Simulation summary

W segregated at the Σ7 (321)[-111] symmetric tilt grain boundary in fcc Ir, 1 solute atom per 0.83 nm² / r²SCAN (remark: this method missed its lab check) / minimum segregation energy over all sites, relative to a substitutional site in bulk Ir (negative if bound): -0.01 eV